Within r²SCAN, the (011) surface of SrYAgSe3 (space group Cmcm) is found to have an E_vac − E_VBM of 5.2 eV.
The (001) surface plane of HgTeSe2 (space group P21/c) was studied in r2SCAN+rVV10, where its E_vac − E_VBM equals 5.0 eV.
Within r²SCAN, the (100) surface of Mg2AsN3 (space group Cmc21) is found to have an E_vac − E_VBM of 4.5 eV.
The (100) surface of Hg3BeTe4 (space group P-43m) was studied in r2SCAN+rVV10, where its E_vac − E_VBM equals 5.2 eV.
Within r2SCAN+U+rVV10, the (100) surface plane of BiNiO4 (space group I41md) is found to have an E_vac − E_VBM of 7.3 eV.
Within r²SCAN, the (010) surface plane of SiSe (space group Pmna) is found to have an E_vac − E_VBM of 4.9 eV.
Within r2SCAN+U, the (010) surface plane of LiNi3AlO5 (space group Cm) is found to have an E_vac − E_VBM of 5.3 eV.
Within r²SCAN, the (110) surface plane of Gd2ZrO5 (space group Cmcm) is found to have an E_vac − E_VBM of 5.6 eV.
The (100) surface plane of Cu2HgIn2S5 (space group C2221) was studied in r2SCAN+rVV10, where its E_vac − E_VBM equals 4.8 eV.
Within r²SCAN, the (010) surface plane of AgZnInTe3 (space group Cm) is found to have an E_vac − E_VBM of 5.3 eV.
The (010) surface plane of ZnAlAsS (space group Pmn21) was studied in r²SCAN, where its E_vac − E_VBM equals 5.3 eV.
The (100) surface of Hg2Cd2ZnTe5 (space group C2) was studied in r2SCAN+rVV10, where its E_vac − E_VBM equals 5.2 eV.